formula & space group & theory & result \\
\hline
Y3CoGa3Sn2 & P-62m & DFT-r2SCAN & Y 4d PDOS at E$_{F}$ (states/eV/Y atom) 0.47; Co 3d PDOS at E$_{F}$ (states/eV/Co atom) 0.56; Ga 4s PDOS at E$_{F}$ (states/eV/Ga atom) 0.050; Ga 4p PDOS at E$_{F}$ (states/eV/Ga atom) 0.13; Sn 5s PDOS at E$_{F}$ (states/eV/Sn atom) 0.015; Sn 5p PDOS at E$_{F}$ (states/eV/Sn atom) 0.17 \\
SrPdAl & Pbcm & DFT-r2SCAN & Sr 4d PDOS at E$_{F}$ (states/eV/Sr atom) 0.43; Pd 4d PDOS at E$_{F}$ (states/eV/Pd atom) 0.12; Al 3p PDOS at E$_{F}$ (states/eV/Al atom) 0.42 \\
Sr2CoCuN & P4/mmm & DFT-r2SCAN & Sr 4d PDOS at E$_{F}$ (states/eV/Sr atom) 0.56; Co 3d PDOS at E$_{F}$ (states/eV/Co atom) 0.51; Cu 3d PDOS at E$_{F}$ (states/eV/Cu atom) 0.040; N 2p PDOS at E$_{F}$ (states/eV/N atom) 0.086 \\
Y$_{8}$CP$_{3}$S$_{3}$ & R-3m & DFT-r2SCAN & Y 4d PDOS at E$_{F}$ (states/eV/Y atom) 0.57; C 2p PDOS at E$_{F}$ (states/eV/C atom) 0.034; P 3p PDOS at E$_{F}$ (states/eV/P atom) 0.083; S 3p PDOS at E$_{F}$ (states/eV/S atom) 0.064 \\
Fe$_{6}$NiRh & Cmmm & DFT-r2SCAN & Fe 3d PDOS at E$_{F}$ (states/eV/Fe atom) 0.35; Ni 3d PDOS at E$_{F}$ (states/eV/Ni atom) 0.56; Rh 4d PDOS at E$_{F}$ (states/eV/Rh atom) 0.19 \\
YRhAg$_{2}$ & I4/mmm & DFT-r2SCAN & Y 4d PDOS at E$_{F}$ (states/eV/Y atom) 0.46; Rh 4d PDOS at E$_{F}$ (states/eV/Rh atom) 0.25; Ag 4d PDOS at E$_{F}$ (states/eV/Ag atom) 0.017 \\
Au$_{2}$HfIn & Fm-3m & DFT-r2SCAN & Au 5d PDOS at E$_{F}$ (states/eV/Au atom) 0.058; Hf 5d PDOS at E$_{F}$ (states/eV/Hf atom) 0.53; In 5s PDOS at E$_{F}$ (states/eV/In atom) 0.020; In 5p PDOS at E$_{F}$ (states/eV/In atom) 0.20 \\
MgHf2ZrRh4 & R-3m & DFT-r2SCAN & Hf 5d PDOS at E$_{F}$ (states/eV/Hf atom) 0.64; Zr 4d PDOS at E$_{F}$ (states/eV/Zr atom) 0.66; Rh 4d PDOS at E$_{F}$ (states/eV/Rh atom) 0.71 \\